DFT results

formula & case & functional & remark & result \\
\hline
gas-phase abstraction Ru(CH3)Cp(CO)2 + OH → Ru(CH2)Cp(CO)2 + H2O & - & PBE0-D3(BJ)//ωB97X-D3(BJ) & the same calculation in ωB97M-V missed its lab check on transition metals' reaction enthalpies & reaction enthalpy at 298 K -75.5 kJ/mol \\
gas-phase formation of BBr$_{2}$SiH$_{3}$ and HBr from BBr$_{3}$ and SiH$_{4}$ by silylation & - & CCSD(T)//ωB97X-D3(BJ) & not checked against measurements & reaction enthalpy at 298 K 76.4 kJ/mol \\
gas-phase formation of CH$_{3}$SiCl(CH$_{3}$)SiH$_{3}$ and CH$_{4}$ from SiCl(CH$_{3}$)$_{3}$ and SiH$_{4}$ by silylation & - & ωB97M-V//ωB97X-D3(BJ) & not checked against measurements & reaction enthalpy at 298 K 17.4 kJ/mol; Gibbs energy of reaction at 100 °C and 1 bar 12.4 kJ/mol; Gibbs energy of reaction at 200 °C and 1 bar 11.4 kJ/mol; Gibbs energy of reaction at 300 °C and 1 bar 10.5 kJ/mol; Gibbs energy of reaction at 400 °C and 1 bar 9.6 kJ/mol \\
gas-phase reaction NiCp2 → NiCp + Cp & - & r2SCAN+rVV10//PBE0-D3(BJ) & not checked against measurements & reaction enthalpy at 298 K 378.3 kJ/mol \\
the gas-phase ligand exchange Rh(Me-amd)(CO)2 + AlH3 → RhH(CO)2 + AlH2(Me-amd) & Me-amd: N,N'-dimethylacetamidinate & r2SCAN-D4//ωB97X-D3(BJ) & not checked against measurements & reaction enthalpy at 298 K -54.9 kJ/mol \\
the gas-phase reaction Rh(allyl)(chd) + NH3 → Rh(NH2)(chd) + propene & chd: 1,3-cyclohexadiene & ωB97M-V//PBE0-D3(BJ) & not checked against measurements & reaction enthalpy at 298 K 82.9 kJ/mol; Gibbs energy of reaction at 298 K and 1 bar 71 kJ/mol; Gibbs energy of reaction at 500 K and 1 bar 62 kJ/mol; Gibbs energy of reaction at 700 K and 1 bar 54 kJ/mol \\
gas-phase reaction AlH(CH3)I → AlHI + CH3 & - & PBE0-D3(BJ) & not checked against measurements & reaction enthalpy at 298 K 326.4 kJ/mol; reaction entropy at 298 K and 1 bar 138 J/(mol K) \\
the gas-phase reaction Al(N(CH3)2)3 → AlH(N(CH3)2)2 + CH3NCH2 & - & CCSD(T)//PBE0-D3(BJ) & not checked against measurements & reaction enthalpy at 298 K 164.9 kJ/mol \\
gas-phase reaction InMe2(O2CH) → InHMe2 + CO2 & - & ωB97M-V//PBE0-D3(BJ) & not checked against measurements & reaction enthalpy at 298 K 113.6 kJ/mol; Gibbs energy of reaction at 298 K and 1 bar 70 kJ/mol; Gibbs energy of reaction at 500 K and 1 bar 39 kJ/mol; Gibbs energy of reaction at 700 K and 1 bar 9 kJ/mol \\
gas-phase abstraction reaction of H atoms with SiHCl$_{3}$ to give SiCl$_{3}$ and H$_{2}$ & - & r2SCAN-D4//ωB97X-D3(BJ) & - & reaction enthalpy at 298 K -63.9 kJ/mol \\
gas-phase reaction between GaF$_{3}$ and SiH$_{2}$ yielding the insertion product Ga(SiH$_{2}$F)F$_{2}$ & - & CCSD(T)//ωB97X-D3(BJ) & - & reaction enthalpy at 298 K -302.4 kJ/mol \\
gas-phase reaction Zr(MeCp)Et3 → Zr(MeCp)HEt2 + C2H4 & - & ωB97M(2)//PBE0-D3(BJ) & not checked against measurements & reaction enthalpy at 298 K 100.2 kJ/mol \\
gas-phase reaction CHCOH → CHCO + H & - & rev-vdW-DF2//PBE0-D3(BJ) & - & reaction enthalpy at 298 K 275.8 kJ/mol \\
gas-phase reaction MoH6 + H2O → MoH5(OH) + H2 & - & ωB97M-V//PBE0-D3(BJ) & not checked against measurements & reaction enthalpy at 298 K -154.0 kJ/mol; Gibbs energy of reaction at 298 K and 1 bar -151 kJ/mol; Gibbs energy of reaction at 500 K and 1 bar -149 kJ/mol; Gibbs energy of reaction at 700 K and 1 bar -148 kJ/mol \\
gas-phase reaction Ru(C2H5)Cp(CO)2 → RuCp(CO)2 + C2H5 & - & RPBE//PBE0-D3(BJ) & not checked against measurements & reaction enthalpy at 298 K 172.4 kJ/mol \\
gas-phase reaction MoOCl3 + NH3 → MoOCl2(NH2) + HCl & - & CCSD(T)//PBE0-D3(BJ) & not checked against measurements & reaction enthalpy at 298 K 32.3 kJ/mol \\